Simulation summary

1. YCo2Si2 (space group I4/mmm): r²SCAN + spin-orbit coupling + Boltzmann transport (remark: the same calculation in r2SCAN missed its lab check) phonon-limited resistivity at 295 K (along a) 16.4 μΩ cm, phonon-limited resistivity at 295 K (along c) 7.96 μΩ cm, phonon-limited resistivity at 295 K (averaged over directions) 12.1 μΩ cm
2. MoPt (space group Pmma), axes b < a < c: RPBE + Boltzmann transport with electron-phonon scattering (remark: the same calculation in r2SCAN missed its lab check) phonon-limited resistivity at 295 K (along a) 20.4 μΩ cm, phonon-limited resistivity at 295 K (along b) 18.3 μΩ cm, phonon-limited resistivity at 295 K (along c) 40.7 μΩ cm, phonon-limited resistivity at 295 K (from the conductivity's mean over directions) 23.4 μΩ cm, electron mean free path at 295 K, as ρλ over the phonon-limited resistivity 4.07 nm
3. orthorhombic GeMgNi (space group Pnma): PBEsol + Boltzmann transport (remark: the same calculation in r2SCAN missed its lab check) phonon-limited resistivity at 295 K (along a) 28.6 μΩ cm, phonon-limited resistivity at 295 K (along b) 12.4 μΩ cm, phonon-limited resistivity at 295 K (along c) 16.5 μΩ cm, phonon-limited resistivity at 295 K (averaged over directions) 17.0 μΩ cm
4. B2 ruthenium monosilicide: r²SCAN + spin-orbit coupling + Boltzmann transport (remark: the same calculation in r2SCAN missed its lab check) phonon-limited resistivity at 295 K 4.55 μΩ cm, phonon-limited resistivity at 373 K 5.99 μΩ cm, phonon-limited resistivity at 673 K 11.3 μΩ cm
5. B2 NiAl (space group Pm-3m): RPBE + Boltzmann transport with electron-phonon scattering (remark: the same calculation in r2SCAN missed its lab check) phonon-limited resistivity at 295 K 5.99 μΩ cm, electron mean free path at 295 K, as ρλ over the phonon-limited resistivity 12.5 nm
6. CsCl-type CaPd (space group Pm-3m): r²SCAN + Boltzmann transport with electron-phonon scattering (remark: this method missed its lab check) phonon-limited resistivity at 295 K 7.09 μΩ cm, electron mean free path at 295 K, as ρλ over the phonon-limited resistivity 24.1 nm
7. SrAg2Si2 (space group I4/mmm): r²SCAN + Boltzmann transport (remark: this method missed its lab check) phonon-limited resistivity at 295 K (along a) 11.9 μΩ cm, phonon-limited resistivity at 295 K (along c) 7.55 μΩ cm, phonon-limited resistivity at 295 K (averaged over directions) 9.99 μΩ cm
8. tetragonal Co2HfSi2 (space group I4/mmm): r²SCAN + spin-orbit coupling + Boltzmann transport (remark: the same calculation in r2SCAN missed its lab check) phonon-limited resistivity at 295 K (along a) 18.5 μΩ cm, phonon-limited resistivity at 295 K (along c) 7.64 μΩ cm, phonon-limited resistivity at 295 K (averaged over directions) 12.6 μΩ cm
9. tetragonal Al2CaZn2 (space group I4/mmm): r²SCAN + Boltzmann transport (remark: this method missed its lab check) phonon-limited resistivity at 295 K (along a) 7.75 μΩ cm, phonon-limited resistivity at 295 K (along c) 10.6 μΩ cm, phonon-limited resistivity at 295 K (averaged over directions) 8.50 μΩ cm
10. CaCu5-type Cu5La: RPBE + Boltzmann transport (remark: the same calculation in r2SCAN missed its lab check) phonon-limited resistivity at 295 K (along a) 34.8 μΩ cm, phonon-limited resistivity at 295 K (along c) 14.1 μΩ cm, phonon-limited resistivity at 295 K (averaged over directions) 23.4 μΩ cm
11. hexagonal palladium silicide: RPBE + Boltzmann transport (remark: the same calculation in r2SCAN missed its lab check; the phonons aren't converged) phonon-limited resistivity at 295 K (along a) 27.1 μΩ cm, phonon-limited resistivity at 295 K (along c) 19.9 μΩ cm, phonon-limited resistivity at 295 K (averaged over directions) 24.2 μΩ cm
12. hexagonal LuOs2 (space group P63/mmc): r²SCAN + spin-orbit coupling + Boltzmann transport (remark: the same calculation in r2SCAN missed its lab check; the mean free path is too short for Boltzmann transport to be reliable) phonon-limited resistivity at 295 K (along a) 160 μΩ cm, phonon-limited resistivity at 295 K (along c) 70.5 μΩ cm, phonon-limited resistivity at 295 K (averaged over directions) 112 μΩ cm
13. NiAs-type CuSn (space group P63/mmc): r²SCAN + Boltzmann transport (remark: this method missed its lab check) phonon-limited resistivity at 295 K (along a) 5.36 μΩ cm, phonon-limited resistivity at 295 K (along c) 7.13 μΩ cm, phonon-limited resistivity at 295 K (averaged over directions) 5.84 μΩ cm
14. cubic InPd (space group Pm-3m): r²SCAN + Boltzmann transport (remark: this method missed its lab check) phonon-limited resistivity at 295 K 10.2 μΩ cm, phonon-limited resistivity at 373 K 13.0 μΩ cm, phonon-limited resistivity at 673 K 23.5 μΩ cm
15. orthorhombic BNbNi (space group Cmcm), unit cell chosen so that c < a < b: r²SCAN + Boltzmann transport with electron-phonon scattering (remark: this method missed its lab check) phonon-limited resistivity at 295 K (along a) 19.3 μΩ cm, phonon-limited resistivity at 295 K (along b) 65.6 μΩ cm, phonon-limited resistivity at 295 K (along c) 23.5 μΩ cm, phonon-limited resistivity at 295 K (from the conductivity's mean over directions) 27.4 μΩ cm, electron mean free path at 295 K, as ρλ over the phonon-limited resistivity 5.62 nm
16. orthorhombic LaRh (space group Cmcm), cell edges ordered a < c < b: RPBE + Boltzmann transport with electron-phonon scattering (remark: the same calculation in r2SCAN missed its lab check) phonon-limited resistivity at 295 K (along a) 34.1 μΩ cm, phonon-limited resistivity at 295 K (along b) 43.8 μΩ cm, phonon-limited resistivity at 295 K (along c) 19.9 μΩ cm, phonon-limited resistivity at 295 K (from the conductivity's mean over directions) 29.3 μΩ cm, electron mean free path at 295 K, as ρλ over the phonon-limited resistivity 10.2 nm